ZrSi2C3 [P63mc]; PBEsol+SOC; mean electron effective mass 0.55 m_e
Ca2InCoO5 [Cc]; r2SCAN; largest spin moment on one atom 2.890 μB
niobium phosphide [I41md], -0.75% biaxial strain in the (100) plane; PBEsol; lattice constant c 11.20 Å; density 6.676 g/cm³; mean distance to the nearest neighbour 2.509 Å; shortest distance from Nb to its first shell of neighbours 2.506 Å; longest distance from Nb to its first shell of neighbours 2.519 Å; strain normal to the (100) plane 0.644 %; vs expt.: unstrained NbP (tetragonal, I41md): density 6.5 g/cm³ (298 K); unstrained NbP (β, NbAs type, I41md): a = 3.334, c = 11.378 Å
InAl2BP4 [P3m1], +1.5% uniaxial strain along [0001], other dimensions held; PBEsol (remark: doubtful: the gap is so narrow that the bands may be crossed or inverted); theoretical band gap 0.09 eV